Compound & Space group & System & Method & Remark & Largest shift of a host atom [Å] \\
\hline
orthorhombic Sr$_{4}$RuGaO$_{8}$ & Cmmm, orthorhombic & point defect $\mathrm{v_{O}}^{×}$ (next to 1 Ru), simulation box of 28 atoms & GGA-PBEsol & not the ground state & 0.142 \\
hexagonal BaZnGa & P$\bar{6}$m2, hexagonal & point defect $\mathrm{Ga_{i}}^{×}$, simulation box of 24 atoms & r²SCAN & - & 1.762 \\
monoclinic KMgAuSe$_{2}$ & P2/c, monoclinic & point defect $\mathrm{O_{i}}^{×}$, simulation box of 30 atoms & r²SCAN & - & 0.531 \\
tetragonal Fr$_{2}$MoOCl$_{5}$ & I4mm, tetragonal & point defect $\mathrm{Mo_{i}}^{×}$, simulation box of 36 atoms & r²SCAN & - & 0.986 \\